With PET-MAD-S 1.6 (machine-learned potential), we obtain for an isolated sheet of indium trichloride (remark: without LO-TO splitting) an ω_max(Γ) of 288 cm-1. Calculations on cubic Al4SbAs3 in P-43m (+3% uniaxial strain along [001]) with hybrid DFT (HSE06) yield a computed Eg^dir of 1.326 eV. With DFT-PBE, we obtain for monoclinic scandium indium aluminum nitride (ScInAl2N4) in P2/m (remark: doubtful: it includes the strain energy of another functional's geometry) a formation energy from the elements of -0.86 eV atom⁻¹. With DFT (r2SCAN), we obtain for monoclinic scandium indium aluminum nitride (Sc3In3AlN7) in Cm (+1% biaxial strain in the (001) plane) a unit cell dimension a of 14.08 angstrom, a b lattice parameter of 3.229 angstrom, a cell parameter along the c axis of 7.796 angstrom, a crystal density of 6.108 g cm⁻³, a mean nearest-neighbor separation of 2.214 angstrom and a minimum first-shell distance around Al of 2.126 angstrom. With HSE06@PBE, we obtain for monoclinic Ga2AlP3O12 in C2 (+3% uniaxial strain along [010]) a computed Eg^dir of 6.609 eV. Calculations on trigonal Al2Ga4N3As3 in P3m1 (-3% biaxial strain in the (0001) plane) with DFT-PBEsol yield a D(E) averaged from about 0.4 eV below to about 0.4 eV above EF of 0.151 states/eV per atom, a strain energy per atom of 16.28 meV per atom and an average in-plane stress (σxx + σyy)/2 (tensile > 0) of -5.170 GPa. With DFT-PBEsol, we obtain for L12 MnPt3 a frequency of the lowest Γ-point optical mode (negative values denote imaginary frequencies) of 125.0 cm-1. Calculations on trigonal CuCo6Ni5 intermetallic in P3m1 with PET-OMat-S (machine-learned potential) yield a V/N of 10.9 Å³ per atom.